Computed values

[binary-encounter-Bethe (BEB) theory on Hartree-Fock orbitals with an ωB97M-V threshold] gaseous Sn(dmae)2, name: bis(2-dimethylaminoethoxo)tin (remark: not checked against measurements): total electron-impact ionization cross section at 8 eV = 0.224 Å², total electron-impact ionization cross section at 10 eV = 0.874 Å², total electron-impact ionization cross section at 12 eV = 1.92 Å², total electron-impact ionization cross section at 15 eV = 4.41 Å², total electron-impact ionization cross section at 20 eV = 10.7 Å², total electron-impact ionization cross section at 30 eV = 20.8 Å²
[binary-encounter-Bethe (BEB) theory on Hartree-Fock orbitals with an ωB97M-V threshold] gaseous Sc(NMe2)3, name: tris(dimethylamido)scandium (remark: not checked against measurements): total electron-impact ionization cross section at 8 eV = 0.0904 Å², total electron-impact ionization cross section at 10 eV = 0.862 Å², total electron-impact ionization cross section at 12 eV = 1.93 Å², total electron-impact ionization cross section at 15 eV = 4.28 Å², total electron-impact ionization cross section at 20 eV = 9.93 Å², total electron-impact ionization cross section at 30 eV = 18.4 Å²
[binary-encounter-Bethe (BEB) theory on G0W0 levels//ωB97X-D3(BJ)] gaseous Ru(allyl), name: (allyl)ruthenium (remark: not checked against measurements): total electron-impact ionization cross section at 8 eV = 0.480 Å², total electron-impact ionization cross section at 10 eV = 1.87 Å², total electron-impact ionization cross section at 12 eV = 3.48 Å², total electron-impact ionization cross section at 15 eV = 5.89 Å², total electron-impact ionization cross section at 20 eV = 9.52 Å², total electron-impact ionization cross section at 30 eV = 14.1 Å²
[binary-encounter-Bethe (BEB) theory on Hartree-Fock orbitals with an ωB97M-V threshold] gaseous Ni(vtms)(CO)3, name: tricarbonyl(vinyltrimethylsilane)nickel (remark: not checked against measurements; its ionization threshold is unsure): total electron-impact ionization cross section at 8 eV = 0.0329 Å², total electron-impact ionization cross section at 10 eV = 0.235 Å², total electron-impact ionization cross section at 12 eV = 0.625 Å², total electron-impact ionization cross section at 15 eV = 1.96 Å², total electron-impact ionization cross section at 20 eV = 6.35 Å², total electron-impact ionization cross section at 30 eV = 14.5 Å²
[binary-encounter-Bethe (BEB) theory on G0W0 levels//ωB97X-D3(BJ)] gaseous HfCl(NMe2)2, name: chlorobis(dimethylamido)hafnium (remark: not checked against measurements): total electron-impact ionization cross section at 8 eV = 0.453 Å², total electron-impact ionization cross section at 10 eV = 1.29 Å², total electron-impact ionization cross section at 12 eV = 2.52 Å², total electron-impact ionization cross section at 15 eV = 5.46 Å², total electron-impact ionization cross section at 20 eV = 11.2 Å², total electron-impact ionization cross section at 30 eV = 19.0 Å²
[binary-encounter-Bethe (BEB) theory on G0W0 levels//ωB97X-D3(BJ)] gaseous RhCp(SMe2), name: (cyclopentadienyl)(dimethyl sulfide)rhodium (remark: not checked against measurements; a ground state's spin is unsure): total electron-impact ionization cross section at 8 eV = 0.831 Å², total electron-impact ionization cross section at 10 eV = 2.66 Å², total electron-impact ionization cross section at 12 eV = 4.80 Å², total electron-impact ionization cross section at 15 eV = 8.58 Å², total electron-impact ionization cross section at 20 eV = 15.2 Å², total electron-impact ionization cross section at 30 eV = 24.3 Å²
[binary-encounter-Bethe (BEB) theory on G0W0 levels//ωB97X-D3(BJ)] gaseous CoCp(N2), name: (cyclopentadienyl)(dinitrogen)cobalt (remark: not checked against measurements): total electron-impact ionization cross section at 8 eV = 0.157 Å², total electron-impact ionization cross section at 10 eV = 0.901 Å², total electron-impact ionization cross section at 12 eV = 1.79 Å², total electron-impact ionization cross section at 15 eV = 3.56 Å², total electron-impact ionization cross section at 20 eV = 7.08 Å², total electron-impact ionization cross section at 30 eV = 12.7 Å²
[binary-encounter-Bethe (BEB) theory on G0W0 levels//ωB97X-D3(BJ)] gaseous La(OMe)2, name: dimethoxolanthanum (remark: not checked against measurements): total electron-impact ionization cross section at 8 eV = 1.84 Å², total electron-impact ionization cross section at 10 eV = 2.73 Å², total electron-impact ionization cross section at 12 eV = 4.07 Å², total electron-impact ionization cross section at 15 eV = 5.82 Å², total electron-impact ionization cross section at 20 eV = 9.04 Å², total electron-impact ionization cross section at 30 eV = 13.2 Å²
[binary-encounter-Bethe (BEB) theory on G0W0 levels//ωB97X-D3(BJ)] gaseous Y(NH2)(NEtMe)2, name: amidobis(ethylmethylamido)yttrium (remark: not checked against measurements): total electron-impact ionization cross section at 8 eV = 0.133 Å², total electron-impact ionization cross section at 10 eV = 1.25 Å², total electron-impact ionization cross section at 12 eV = 2.82 Å², total electron-impact ionization cross section at 15 eV = 6.28 Å², total electron-impact ionization cross section at 20 eV = 13.3 Å², total electron-impact ionization cross section at 30 eV = 22.9 Å²
[binary-encounter-Bethe (BEB) theory on Hartree-Fock orbitals with an ωB97M-V threshold] gaseous Ta(OH)2, name: dihydroxotantalum (remark: not checked against measurements; a ground state's spin is unsure): total electron-impact ionization cross section at 8 eV = 0.184 Å²
[binary-encounter-Bethe (BEB) theory on G0W0 levels//ωB97X-D3(BJ)] gaseous Ga(OiPr)2, name: diisopropoxogallium (remark: not checked against measurements): total electron-impact ionization cross section at 8 eV = 0.00143 Å², total electron-impact ionization cross section at 10 eV = 0.198 Å², total electron-impact ionization cross section at 12 eV = 0.900 Å², total electron-impact ionization cross section at 15 eV = 3.02 Å², total electron-impact ionization cross section at 20 eV = 8.25 Å², total electron-impact ionization cross section at 30 eV = 15.9 Å²
[binary-encounter-Bethe (BEB) theory on G0W0 levels//ωB97X-D3(BJ)] gaseous CoCp(C2H4), name: (cyclopentadienyl)(ethylene)cobalt (remark: not checked against measurements): total electron-impact ionization cross section at 8 eV = 0.0727 Å², total electron-impact ionization cross section at 10 eV = 0.813 Å², total electron-impact ionization cross section at 12 eV = 1.82 Å², total electron-impact ionization cross section at 15 eV = 3.99 Å², total electron-impact ionization cross section at 20 eV = 8.27 Å², total electron-impact ionization cross section at 30 eV = 14.8 Å²
[binary-encounter-Bethe (BEB) theory on G0W0 levels//ωB97X-D3(BJ)] gaseous SrI, name: strontium monoiodide (remark: not checked against measurements): total electron-impact ionization cross section at 8 eV = 1.42 Å², total electron-impact ionization cross section at 10 eV = 2.99 Å², total electron-impact ionization cross section at 12 eV = 5.16 Å², total electron-impact ionization cross section at 15 eV = 7.61 Å², total electron-impact ionization cross section at 20 eV = 10.0 Å², total electron-impact ionization cross section at 30 eV = 12.0 Å²
[binary-encounter-Bethe (BEB) theory on Hartree-Fock orbitals with an ωB97M-V threshold] gaseous As(NEt2)2(OH), name: bis(diethylamino)(hydroxy)arsine (remark: not checked against measurements): total electron-impact ionization cross section at 8 eV = 0.0588 Å², total electron-impact ionization cross section at 10 eV = 0.512 Å², total electron-impact ionization cross section at 12 eV = 1.23 Å², total electron-impact ionization cross section at 15 eV = 3.37 Å², total electron-impact ionization cross section at 20 eV = 9.60 Å², total electron-impact ionization cross section at 30 eV = 19.5 Å²
[binary-encounter-Bethe (BEB) theory on G0W0 levels//ωB97X-D3(BJ)] gaseous SiMe2(NHSiMe3), name: dimethyl(trimethylsilylamido)silicon (remark: not checked against measurements): total electron-impact ionization cross section at 8 eV = 0.200 Å², total electron-impact ionization cross section at 10 eV = 0.604 Å², total electron-impact ionization cross section at 12 eV = 1.50 Å², total electron-impact ionization cross section at 15 eV = 4.15 Å², total electron-impact ionization cross section at 20 eV = 10.4 Å², total electron-impact ionization cross section at 30 eV = 18.8 Å²
[binary-encounter-Bethe (BEB) theory on G0W0 levels//ωB97X-D3(BJ)] gaseous Au(PH3), name: (phosphine)gold (remark: not checked against measurements): total electron-impact ionization cross section at 8 eV = 0.416 Å², total electron-impact ionization cross section at 10 eV = 0.940 Å², total electron-impact ionization cross section at 12 eV = 1.96 Å², total electron-impact ionization cross section at 15 eV = 3.65 Å², total electron-impact ionization cross section at 20 eV = 6.52 Å², total electron-impact ionization cross section at 30 eV = 10.0 Å²